First-principles data

Q: What does r²SCAN give for an In atom (bonded to 5 O and 1 H; to 5 O without the defect; 1.91 Å from the defect) at interstitial H (charge -1; as H on metal; nearest metals Zn at 1.9 Å, In at 1.9 Å, Zn at 2.2 Å, Zn at 2.5 Å and Zn at 3.2 Å) in a-In–Ga–Zn–O with cation ratio In:Ga:Zn = 1:1:4 (remark: not checked against measurements; a learned potential made the glass; usually not the lowest form at this charge; includes a lasting rearrangement of the glass; without the cell's charged background, about 0.2 eV higher per unit of positive charge; with the core hole its sign may differ)?
A: The In 1s XPS binding energy shift (initial-state approximation) referenced to the mean of all In sites in the defect-free film is 0.06 eV and the initial-state In 1s core-level binding energy shift relative to the same atom in the defect-free structure is -0.14 eV.

Task: estimate the r²SCAN result for an In atom (bonded to 6 O; 3.72 Å from the defect) at interstitial H (charge -1; as a hydroxyl; nearest metals In at 2.5 Å, In at 2.7 Å, In at 2.8 Å, Ga at 2.8 Å and Ga at 2.9 Å) in a-In–Ga–Zn–O with cation ratio In:Ga:Zn = 10:1:1 (remark: not checked against measurements; a learned potential made the glass; it may ionize in a larger cell; metals trap two of the electrons, and in HSE06 such forms are almost never as stable as charge +1; without the cell's charged background, about 0.2 eV higher per unit of positive charge; with the core hole its sign may differ).
Answer: In 1s XPS binding energy shift (initial-state approximation) referenced to the mean of all In sites in the defect-free film -0.72 eV and initial-state In 1s core-level binding energy shift relative to the same atom in the defect-free structure -0.24 eV

Task: estimate the r²SCAN result for an In atom (bonded to 5 O; to 6 O without the defect; 3.67 Å from the defect) at interstitial H (charge -1; as a hydroxyl; nearest metals In at 2.4 Å, In at 2.5 Å, In at 2.5 Å, In at 2.6 Å and Ga at 3.0 Å) in a-In-Ga-O (cation ratio In:Ga = 2:1) (remark: not checked against measurements; a learned potential made the glass; metals trap two of the electrons, and in HSE06 such forms are almost never as stable as charge +1; includes a lasting rearrangement of the glass; without the cell's charged background, about 0.2 eV higher per unit of positive charge; with the core hole its sign may differ).
Answer: In 1s XPS binding energy shift (initial-state approximation) referenced to the mean of all In sites in the defect-free film 0.26 eV and initial-state In 1s core-level binding energy shift relative to the same atom in the defect-free structure 0.01 eV

Q: What does r²SCAN give for an In atom (neighbours O at 2.09, 2.09, 2.11, 2.15, 2.23 and 2.61 Å; nearest metal Ga at 3.23 Å) in a-In–Ga–Zn–O with cation ratio In:Ga:Zn = 2:3:1 (defect-free, quenched sample 7) (remark: not checked against measurements; a learned potential made the glass)?
A: The In 1s XPS binding energy shift (initial-state approximation) referenced to the mean of all In sites in the defect-free film is -0.26 eV.

Task: estimate the r²SCAN result for an In atom (bonded to 6 O; 3.58 Å from the defect) at an O vacancy (charge +2; the missing O was bonded to 1 In, 2 Ga and 1 Zn; nearest metals Zn at 2.4 Å, Ga at 2.5 Å, In at 2.8 Å, Ga at 2.9 Å and Ga at 3.5 Å) in a-In–Ga–Zn–O with cation ratio In:Ga:Zn = 3:2:1 (remark: not checked against measurements; a learned potential made the glass; without the cell's charged background, about 0.2 eV higher per unit of positive charge; with the core hole its sign may differ).
Answer: In 1s XPS binding energy shift (initial-state approximation) referenced to the mean of all In sites in the defect-free film 0.22 eV and initial-state In 1s core-level binding energy shift relative to the same atom in the defect-free structure 0.04 eV

Task: estimate the r²SCAN result for an In atom (bonded to 5 O; to 4 O without the defect; 3.72 Å from the defect) at an O vacancy (charge +2; the missing O was bonded to 2 In and 1 Ga; nearest metals In at 2.0 Å, Ga at 2.1 Å, In at 2.7 Å, Zn at 3.1 Å and Ga at 3.1 Å) in a-In–Ga–Zn–O with cation ratio In:Ga:Zn = 4:1:1 (remark: not checked against measurements; a learned potential made the glass; without the cell's charged background, about 0.2 eV higher per unit of positive charge; with the core hole its sign may differ).
Answer: In 1s XPS binding energy shift (initial-state approximation) referenced to the mean of all In sites in the defect-free film 0.17 eV and initial-state In 1s core-level binding energy shift relative to the same atom in the defect-free structure -0.29 eV

Task: estimate the r²SCAN result for an In atom (with a share of the trapped electrons; neighbours O at 2.11, 2.16, 2.27 and 2.48 Å; nearest metal In at 2.82 Å; 3.01 Å from the defect) at an O vacancy (charge 0; the missing O was bonded to 2 In, 1 Ga and 1 Zn; nearest metals Ga at 2.2 Å, Zn at 2.2 Å, In at 2.3 Å, In at 2.6 Å and In at 3.0 Å) in a-In–Ga–Zn–O with cation ratio In:Ga:Zn = 2:1:1 (remark: not checked against measurements; a learned potential made the glass; includes a lasting rearrangement of the glass; with the core hole its sign may differ).
Answer: In 1s XPS binding energy shift (initial-state approximation) referenced to the mean of all In sites in the defect-free film 0.27 eV and initial-state In 1s core-level binding energy shift relative to the same atom in the defect-free structure 0.08 eV

Q: What does r²SCAN give for an In atom (neighbours O at 2.11, 2.14, 2.18, 2.18, 2.43 and 2.58 Å; nearest metal Zn at 3.20 Å; 2.19 Å from the defect) at an O vacancy (charge +2; the missing O was bonded to 3 In and 1 Zn; nearest metals In at 2.2 Å, Zn at 2.4 Å, In at 2.4 Å, In at 2.5 Å and Zn at 2.8 Å) in amorphous In-Ga-Zn oxide (In:Ga:Zn = 2:1:3) (remark: not checked against measurements; a learned potential made the glass; without the cell's charged background, about 0.2 eV higher per unit of positive charge; with the core hole its sign may differ)?
A: The In 1s XPS binding energy shift (initial-state approximation) referenced to the mean of all In sites in the defect-free film is 0.65 eV and the initial-state In 1s core-level binding energy shift relative to the same atom in the defect-free structure is 0.41 eV.

Q: What does r²SCAN give for an In atom (bonded to 5 O; 3.20 Å from the defect) at an O vacancy holding one H (charge +1; as H on metal; the missing O was bonded to 3 In; nearest metals In at 2.0 Å, In at 2.3 Å, In at 2.4 Å, In at 3.1 Å and In at 3.2 Å) in amorphous In-Zn oxide (In:Zn = 2:1) (remark: not checked against measurements; a learned potential made the glass; the structure isn't a minimum in HSE06; without the cell's charged background, about 0.2 eV higher per unit of positive charge; with the core hole its sign may differ)?
A: The In 1s XPS binding energy shift (initial-state approximation) referenced to the mean of all In sites in the defect-free film is 0.46 eV and the initial-state In 1s core-level binding energy shift relative to the same atom in the defect-free structure is -0.05 eV.

Task: estimate the r²SCAN result for an In atom (bonded to 6 O; 3.87 Å from the defect) at an O vacancy holding one H (charge -1; as H on metal; the missing O was bonded to 2 In and 1 Zn; nearest metals In at 1.8 Å, In at 1.9 Å, Zn at 2.2 Å, Ga at 2.8 Å and Ga at 3.0 Å) in amorphous InGaZnO4 (remark: not checked against measurements; a learned potential made the glass; the structure isn't a minimum in HSE06; it may ionize in a larger cell; metals trap two of the electrons, and in HSE06 such forms are almost never as stable as charge +1; without the cell's charged background, about 0.2 eV higher per unit of positive charge; with the core hole its sign may differ).
Answer: In 1s XPS binding energy shift (initial-state approximation) referenced to the mean of all In sites in the defect-free film -0.45 eV and initial-state In 1s core-level binding energy shift relative to the same atom in the defect-free structure 0.05 eV

Q: What does r²SCAN give for an In atom (bonded to 6 O; 2.73 Å from the defect) at an O vacancy holding two H (charge +2; as one H on metal and a hydroxyl; the missing O was bonded to 2 In and 1 Zn; nearest metals Zn at 1.9 Å, In at 2.3 Å, In at 2.5 Å, Zn at 2.7 Å and In at 3.4 Å) in amorphous In-Zn oxide (In:Zn = 5:1) (remark: not checked against measurements; a learned potential made the glass; without the cell's charged background, about 0.2 eV higher per unit of positive charge; with the core hole its sign may differ)?
A: The In 1s XPS binding energy shift (initial-state approximation) referenced to the mean of all In sites in the defect-free film is 0.09 eV and the initial-state In 1s core-level binding energy shift relative to the same atom in the defect-free structure is 0.22 eV.

Task: estimate the r²SCAN result for an In atom (bonded to 6 O; 3.71 Å from the defect) at interstitial H (charge -1; as a hydroxyl; nearest metals In at 2.7 Å, Zn at 2.7 Å, Zn at 2.7 Å, Ga at 2.9 Å and Zn at 3.0 Å) in amorphous In-Ga-Zn oxide (In:Ga:Zn = 2:1:2) (remark: not checked against measurements; a learned potential made the glass; metals trap two of the electrons, and in HSE06 such forms are almost never as stable as charge +1; includes a lasting rearrangement of the glass; without the cell's charged background, about 0.2 eV higher per unit of positive charge; with the core hole its sign may differ).
Answer: In 1s XPS binding energy shift (initial-state approximation) referenced to the mean of all In sites in the defect-free film -0.06 eV and initial-state In 1s core-level binding energy shift relative to the same atom in the defect-free structure 0.04 eV

Q: What does r²SCAN give for an In atom (bonded to 6 O; 2.57 Å from the defect) at interstitial H (charge +1; as a hydroxyl; nearest metals Zn at 2.2 Å, In at 2.6 Å, In at 2.7 Å, In at 2.7 Å and In at 2.9 Å) in a-In-Zn-O (cation ratio In:Zn = 1:1) (remark: not checked against measurements; a learned potential made the glass; without the cell's charged background, about 0.2 eV higher per unit of positive charge; with the core hole its sign may differ)?
A: The In 1s XPS binding energy shift (initial-state approximation) referenced to the mean of all In sites in the defect-free film is 0.00 eV and the initial-state In 1s core-level binding energy shift relative to the same atom in the defect-free structure is 0.02 eV.

Task: estimate the r²SCAN result for an In atom (bonded to 5 O; 3.42 Å from the defect) at an O vacancy with one H 2.7 Å away (charge -1; as H on metal; the missing O was bonded to 2 In and 2 Zn; the metals nearest to the vacant site are In at 1.7 Å, Zn at 1.9 Å, In at 2.0 Å, Zn at 2.7 Å and Ga at 3.6 Å) in amorphous In-Ga-Zn oxide (In:Ga:Zn = 5:1:6) (remark: not checked against measurements; a learned potential made the glass; it may ionize in a larger cell; metals trap two of the electrons, and in HSE06 such forms are almost never as stable as charge +1; without the cell's charged background, about 0.2 eV higher per unit of positive charge; with the core hole its sign may differ).
Answer: In 1s XPS binding energy shift (initial-state approximation) referenced to the mean of all In sites in the defect-free film 0.33 eV and initial-state In 1s core-level binding energy shift relative to the same atom in the defect-free structure 0.02 eV

Q: What does r²SCAN give for an In atom (bonded to 6 O; 3.57 Å from the defect) at interstitial H (charge -1; as H on metal; nearest metals In at 2.0 Å, In at 2.0 Å, Zn at 2.6 Å, Zn at 3.0 Å and Ga at 3.2 Å) in amorphous In-Ga-Zn oxide (In:Ga:Zn = 5:1:3) (remark: not checked against measurements; a learned potential made the glass; usually not the lowest form at this charge; without the cell's charged background, about 0.2 eV higher per unit of positive charge; with the core hole its sign may differ)?
A: The In 1s XPS binding energy shift (initial-state approximation) referenced to the mean of all In sites in the defect-free film is -0.19 eV and the initial-state In 1s core-level binding energy shift relative to the same atom in the defect-free structure is -0.31 eV.

Q: What does r²SCAN give for an In atom (with a share of the trapped electrons; neighbours O at 2.09, 2.19, 2.23 and 2.26 Å; nearest metal Zn at 2.94 Å; 1.9 Å from the defect) at an O vacancy (charge 0; the missing O was bonded to 1 In and 2 Zn; nearest metals Zn at 1.6 Å, Zn at 1.6 Å, In at 1.9 Å, Zn at 3.3 Å and Zn at 3.4 Å) in a-In-Zn-O (cation ratio In:Zn = 1:2) (remark: not checked against measurements; a learned potential made the glass; with the core hole its sign may differ)?
A: The In 1s XPS binding energy shift (initial-state approximation) referenced to the mean of all In sites in the defect-free film is 0.59 eV and the initial-state In 1s core-level binding energy shift relative to the same atom in the defect-free structure is 0.52 eV.